PBE+D3(BJ) gives ScInSe3 in P3m1 a hole effective mass (harmonic mean over directions) of 0.872 m0, an elastic stiffness constant C11 of 61.59 GPa, an elastic stiffness constant C12 of 24.08 GPa, an elastic stiffness constant C13 of 16.58 GPa and an elastic stiffness constant C33 of 42.88 GPa.
RPBE+D3 predicts that Na₂CuClBr₂ in P3m1, no. 156 has a hole effective mass (harmonic mean over directions) of 2.127 m0.
DFT-PBEsol predicts that ordered Cd₀.₅Zn₀.₅S in P3m1, no. 156 (uniaxial strain ∥ [112̄0]: +1%) has a hole effective mass (harmonic mean over directions) of 0.363 m0.
DFT-r2SCAN gives CdZn₂S₃ in P3m1, no. 156 (uniaxial strain ∥ [11̄00]: -2.4%) a hole effective mass (harmonic mean over directions) of 0.577 m0, a strain energy Es of 2.963 meV atom⁻¹ and a σ (uniaxial, tension positive) of -1.785 GPa.